* tetragonal cerium vanadium oxide CeVO₄ (I4₁/amd, no. 141): r2SCAN+U D_calc 4.76 g cm⁻³, decomposition energy ΔE_d (compound minus competing phases) -82 meV/atom; vs experimental value: density = 4.76 g/cm³ (kusuite, tetragonal)
* V9Ir3Si4 (I-42m): r²SCAN D_calc 9.23 g cm⁻³, crystal binding energy relative to isolated atoms 5.73 eV per atom, total density of states (TDOS) at E_F 0.633 per eV per atom
* orthorhombic vanadium iron boride VFeB₂ (Amm2, no. 38): r²SCAN D_calc 6.22 g cm⁻³, decomposition energy ΔE_d (compound minus competing phases) 66 meV/atom, crystal binding energy relative to isolated atoms 5.98 eV per atom, total density of states (TDOS) at E_F 0.46 per eV per atom
* NiO (P63/mmc): r2SCAN+U D_calc 6.72 g cm⁻³, decomposition energy ΔE_d (compound minus competing phases) 79 meV/atom; vs experimental value: NiO (Fm-3m): density = 6.67 g/cm³ (slightly nickel-deficient)
* GaTiF6 (P-1): r2SCAN+U D_calc 3.84 g cm⁻³, decomposition energy ΔE_d (compound minus competing phases) 0 meV/atom
* tetragonal potassium iron fluoride KFeF₅ (P4/mmm, no. 123): r2SCAN+U D_calc 2.85 g cm⁻³, decomposition energy ΔE_d (compound minus competing phases) 8 meV/atom
* Gd2B3C2 (Cmmm): r²SCAN D_calc 7.07 g cm⁻³, decomposition energy ΔE_d (compound minus competing phases) -1 meV/atom, crystal binding energy relative to isolated atoms 6.53 eV per atom, total density of states (TDOS) at E_F 0.26 per eV per atom
* CsKPdH2 (Pnma): r²SCAN D_calc 3.66 g cm⁻³, crystal binding energy relative to isolated atoms 2.37 eV per atom
* hexagonal lithium scandium cobalt silicide LiSc₂CoSi₂ (P6̄2m, no. 189): r²SCAN D_calc 3.68 g cm⁻³, decomposition energy ΔE_d (compound minus competing phases) 29 meV/atom, crystal binding energy relative to isolated atoms 4.61 eV per atom, total density of states (TDOS) at E_F 0.40 per eV per atom
* orthorhombic K-Au-Bi compound K₂AuBi (Cmcm, no. 63): PBE D_calc 5.45 g cm⁻³, decomposition energy ΔE_d (compound minus competing phases) -41 meV/atom, crystal binding energy relative to isolated atoms 2.27 eV per atom
* hexagonal Y-Pt-Ga compound YPtGa₂ (P6₃/mmc, no. 194): r²SCAN D_calc 9.30 g cm⁻³, decomposition energy ΔE_d (compound minus competing phases) 42 meV/atom, crystal binding energy relative to isolated atoms 4.84 eV per atom, total density of states (TDOS) at E_F 0.32 per eV per atom
* monoclinic rhodium platinum bismuth antimonide RhPtBi₃Sb (Cm, no. 8): r²SCAN D_calc 11.45 g cm⁻³, decomposition energy ΔE_d (compound minus competing phases) 117 meV/atom, crystal binding energy relative to isolated atoms 3.63 eV per atom, total density of states (TDOS) at E_F 0.52 per eV per atom
* tetragonal niobium technetium silicide Nb₄TcSi₃ (I4/mcm, no. 140): r²SCAN D_calc 7.43 g cm⁻³, decomposition energy ΔE_d (compound minus competing phases) 29 meV/atom, crystal binding energy relative to isolated atoms 6.43 eV per atom, total density of states (TDOS) at E_F 0.61 per eV per atom
* trigonal cesium iron vanadium oxide Cs₂Fe₂V₂O₉ (P3̄m1, no. 164): r2SCAN+U D_calc 3.98 g cm⁻³, decomposition energy ΔE_d (compound minus competing phases) 89 meV/atom
* orthorhombic scandium iron silicide ScFe₂Si₂ (Pbcm, no. 57): PBEsol D_calc 5.56 g cm⁻³
* orthorhombic MoBr₂F (Immm, no. 71): r2SCAN+rVV10 D_calc 4.76 g cm⁻³, crystal binding energy relative to isolated atoms 3.80 eV per atom
* monoclinic CrBO₃ (C2/c, no. 15): PBE D_calc 4.20 g cm⁻³, decomposition energy ΔE_d (compound minus competing phases) 73 meV/atom, crystal binding energy relative to isolated atoms 6.05 eV per atom
* cubic Ar₂LuInF₆ (Fm3̄m, no. 225): r²SCAN D_calc 5.18 g cm⁻³, decomposition energy ΔE_d (compound minus competing phases) 86 meV/atom, crystal binding energy relative to isolated atoms 4.00 eV per atom
* tetragonal lithium calcium chromium oxide Li₂CaCrO₄ (I4̄2m, no. 121): r²SCAN D_calc 3.27 g cm⁻³, decomposition energy ΔE_d (compound minus competing phases) 36 meV/atom, crystal binding energy relative to isolated atoms 4.99 eV per atom
* triclinic Li₁₁Mn₂Rh₄Ir₃O₂₀ (P1̄, no. 2): r2SCAN+U D_calc 6.64 g cm⁻³, total density of states (TDOS) at E_F 0.168 per eV per atom
* USc2Zr2Pt5 (Cmcm), no spin: r²SCAN D_calc 12.73 g cm⁻³, crystal binding energy relative to isolated atoms 6.42 eV per atom, total density of states (TDOS) at E_F 0.914 per eV per atom
* cubic niobium ruthenium boride NbRu₃B (Pm3̄m, no. 221), non-spin-polarized: r²SCAN D_calc 10.19 g cm⁻³, crystal binding energy relative to isolated atoms 6.60 eV per atom, total density of states (TDOS) at E_F 0.28 per eV per atom
* triclinic MnFeOF₅ (P1, no. 1): r2SCAN+rVV10 D_calc 4.13 g cm⁻³, decomposition energy ΔE_d (compound minus competing phases) 41 meV/atom, crystal binding energy relative to isolated atoms 4.45 eV per atom
* orthorhombic sodium manganese palladium oxide NaMnPd₂O₆ (Cmcm, no. 63): r2SCAN+U D_calc 4.78 g cm⁻³
* orthorhombic Au-In compound Au₂In (Pnma, no. 62): r²SCAN D_calc 14.43 g cm⁻³, decomposition energy ΔE_d (compound minus competing phases) 5 meV/atom, crystal binding energy relative to isolated atoms 3.26 eV per atom, total density of states (TDOS) at E_F 0.28 per eV per atom
* orthorhombic vanadium nickel boride VNi₂B₄ (Immm, no. 71): r²SCAN D_calc 6.38 g cm⁻³, decomposition energy ΔE_d (compound minus competing phases) 0 meV/atom, crystal binding energy relative to isolated atoms 6.01 eV per atom, total density of states (TDOS) at E_F 0.50 per eV per atom
* orthorhombic lanthanum tungsten nitride LaWN₃ (Cmcm, no. 63): r²SCAN D_calc 7.16 g cm⁻³, decomposition energy ΔE_d (compound minus competing phases) 33 meV/atom, crystal binding energy relative to isolated atoms 6.44 eV per atom
* orthorhombic OsO₂F (Imma, no. 74): r²SCAN D_calc 7.64 g cm⁻³, crystal binding energy relative to isolated atoms 4.94 eV per atom, total density of states (TDOS) at E_F 0.39 per eV per atom
* tetragonal CsAsF₄ (P4̄2₁m, no. 113): r²SCAN D_calc 3.66 g cm⁻³
* triclinic nickel iron oxide NiFe₃O₆ (P1, no. 1): r2SCAN+U D_calc 5.39 g cm⁻³
* Gd2S3-type Sc₂O₃: r²SCAN D_calc 4.44 g cm⁻³, decomposition energy ΔE_d (compound minus competing phases) 151 meV/atom, crystal binding energy relative to isolated atoms 7.02 eV per atom; vs experimental value: Sc2O3 (Ia-3): cohesive energy = 7.07 eV per atom (heats of formation); Sc2O3 (cubic, Ia-3): density = 3.864 g/cm³ (298 K)
* tetragonal thorium technetium ruthenium boride ThTc₂Ru₂B₄ (P4̄, no. 81): r²SCAN D_calc 9.74 g cm⁻³, decomposition energy ΔE_d (compound minus competing phases) 38 meV/atom, crystal binding energy relative to isolated atoms 6.71 eV per atom, total density of states (TDOS) at E_F 0.67 per eV per atom